DFT results

formula	symmetry	system	method	remark	result
a free-standing (001) film of 6 cation layers cut from monoclinic (P21/c) HfO2	-	with 1 HF taken up on each face per 26 Å² cell	r²SCAN+rVV10	not checked against measurements	average cation Bader charge in cation layer 1 from the surface (averaged over both surfaces) 2.65 e; average cation Bader charge in cation layer 2 from the surface (averaged over both surfaces) 2.65 e; average cation Bader charge in cation layer 3 from the surface (averaged over both surfaces) 2.65 e
a-InGaZnO4 obtained at a quenching rate of 270 K ps⁻¹	-	O atom (bonded to 3 In and 1 Ga; 3.01 Å from the defect) at an O vacancy holding one H (charge -1; as H on metal; the missing O was bonded to 2 In and 1 Ga; nearest metals Zn at 1.5 Å, In at 1.9 Å, Zn at 2.1 Å, Zn at 2.6 Å and Ga at 3.0 Å)	HSE06 on r²SCAN geometries	such values missed their lab check; a learned potential made the glass; metals trap two of the electrons, and in HSE06 such forms are almost never as stable as charge +1; includes a lasting rearrangement of the glass	oxygen-17 quadrupolar coupling C_Q 2.15 MHz
bare TiN(100)	-	Mo(C6H6)2 adsorbed on a full inhibitor layer of acetic acid (bound by AcOH → C2H3O2* + ½ H2; 5.6 per nm²), 1.78 nm² cell, gas at 10 Pa	transition-state theory on r²SCAN+rVV10	not checked against measurements; a structure isn't fully relaxed; with estimated vibrations	base-10 logarithm of the equilibrium fractional coverage of the intact adsorbate at 250 °C, without reactions -7.7
NbVP	Pnma	r2SCAN structure, axes b < a < c	HSE06 + Boltzmann transport with a constant mean free path	the same calculation in r2SCAN missed its lab check	apparent charge-carrier density from the modulus of the mean Hall constant at 295 K 3.87 ×10²² cm⁻³; carrier Hall mobility normalised to a mean free path of 1 nm at 295 K 1.37 cm²/(V s)
amorphous InGaO_x (In/Ga = 3/1)	-	O atom (bonded to 3 In; to 4 In without the defect; 3.24 Å from the defect) at an O vacancy holding one H (charge -1; as H on metal; the missing O was bonded to 3 In and 1 Ga; nearest metals Ga at 1.3 Å, In at 1.7 Å, In at 2.6 Å, In at 2.6 Å and In at 3.7 Å)	r2SCAN	not checked against measurements; a learned potential made the glass; metals trap two of the electrons, and in HSE06 such forms are almost never as stable as charge +1; without the cell's charged background, about 0.2 eV higher per unit of positive charge; with the core hole its sign may differ	O 1s binding energy shift in the initial-state approximation, relative to the O mean in the pristine film -0.07 eV; initial-state ΔBE(O 1s) vs. the same atom without the defect -0.19 eV
Cu2O(100) with 5.6 bridging OH per nm² (a model of copper's native oxide)	-	inhibitor layer of trimethoxy(propyl)silane (bound by Si(nPr)(OMe)3 + H* → SiC5H13O2* + CH4O), 1.43 nm² cell, 0.7 molecules per nm²	r²SCAN+rVV10	this layer may not form	vacuum-aligned highest occupied level of the slab -3.77 eV; slab CBM vs. vacuum -2.62 eV
corundum (Al2O3)	-	Si at the O position, q = +4, Si relaxed into a vacancy–Si_i-like complex, phonon–electron scattering omitted, n_def = 1 × 10^20 cm^-3, directional avg.	PBEsol (partly with r²SCAN force constants) + T-matrix and Boltzmann transport	the same calculation in r2SCAN missed its lab check on dopants that give free carriers; the defect's scattering is probably a little low	κph at room temperature for a 20 nm phonon-boundary scattering length 8.95 W m-1 K-1; κph at room temperature for a 100 nm phonon-boundary scattering length 13.2 W m-1 K-1; κph at room temperature for a 1000 nm phonon-boundary scattering length 19.1 W m-1 K-1
dissociation of gaseous BH2(OH) into BH2 and OH	-	-	B2GP-PLYP-D3(BJ)//ωB97X-D3(BJ)	not checked against measurements	ΔE_diss(0 K) 6.41 eV
gas-phase encounter complex of CH3CH2OH and SiCl(OSiH3)3 leading to HCl and Si(OSiH3)3(OCH2CH3)	-	singlet; second reactant: a molecular model of a chloride; surface modeled: silica	ωB97X-D3(BJ)	-	H–O distance (bond broken in the reaction) 0.97 Å; Mayer bond order for the hydrogen–oxygen bond that undergoes cleavage in the reaction 0.95; Si–Cl distance (bond broken in the reaction) 2.06 Å; Mayer bond order for the silicon–chlorine bond that undergoes cleavage in the reaction 1.09; H–Cl distance (bond formed in the reaction) 2.64 Å; H-Cl Mayer bond order (bond formed by the reaction) 0.03
gaseous GeFCl2	-	name: dichlorofluorogermyl radical	binary-encounter-Bethe (BEB) theory on Hartree-Fock orbitals with an ωB97M-V threshold	not checked against measurements	total electron-impact ionization cross section Q_ion(100 eV) 9.21 Å²; total electron-impact ionization cross section Q_ion(200 eV) 7.38 Å²; total electron-impact ionization cross section Q_ion(500 eV) 4.36 Å²; total electron-impact ionization cross section Q_ion(1000 eV) 2.65 Å²
amorphous oxide with a metal composition of In:Ga:Zn = 2:1:3	-	O atom (bonded to 1 In, 1 Ga and 1 Zn; 3.60 Å from the defect) at an O vacancy (charge +2; the missing O was bonded to 2 In, 1 Ga and 1 Zn; nearest metals In at 2.4 Å, In at 2.5 Å, Zn at 2.6 Å, Ga at 2.8 Å and Zn at 2.9 Å)	r2SCAN	not checked against measurements; a learned potential made the glass; without the cell's charged background, about 0.2 eV higher per unit of positive charge; with the core hole its sign may differ	O 1s binding energy shift in the initial-state approximation, relative to the O mean in the pristine film -0.64 eV; initial-state ΔBE(O 1s) vs. the same atom without the defect 0.10 eV
one Ir atom on a free-standing pristine ZrS2 monolayer with the octahedral 1T structure	-	-	HSE06+rVV10 on r²SCAN+rVV10 geometries	the same calculation in r2SCAN+rVV10 missed its lab check; may not be converged	relative energy of the permeation transition state (reference: isolated atom) -3.05 eV
Sn_In in free-standing monolayer InSe	-	-	r²SCAN+rVV10	not checked against measurements	formation energy when neutral (from α-Sn and solid In) 1.47 eV
amorphous oxide with a metal composition of In:Ga:Zn = 1:1:4	-	O vacancy (charge +1; the missing O was bonded to 4 Zn; nearest metals Zn at 1.8 Å, Zn at 1.9 Å, Zn at 2.0 Å, Zn at 3.0 Å and Zn at 3.3 Å)	r2SCAN	not checked against measurements; a learned potential made the glass; it may ionize in a larger cell; this form is never the stable one in HSE06	RMS field spread σB of the whole In, Ga and H EPR hyperfine pattern about its center of gravity 32.9 mT; standard deviation of the complete electron paramagnetic resonance line shape from hyperfine coupling to all indium, gallium and hydrogen nuclei but the single largest contributor 27.7 mT; spin-density participation ratio normalised to a cell of about 160 atoms 0.095
alpha-AlF3	-	W at the Al position, at the chemical-potential limit giving the lowest formation energy, Δμ(W) = 0 eV, Δμ(Al) = -5.36 eV (elemental references)	r²SCAN with HSE06 band edges	not checked against measurements	defect formation energy at the valence band maximum (q = +1) -3.73 eV; defect formation energy at the valence band maximum (q = 0) 1.78 eV; defect formation energy at the valence band maximum (q = -1) 11.53 eV; ΔHf (EF = E_VBM + Eg/2) 1.53 eV
gas-phase reaction ZnMe(OMe) → ZnHMe + HCHO	-	-	ωB97M(2)//PBE0-D3(BJ)	not checked against measurements	ΔH^‡(298 K), single step 158.5 kJ/mol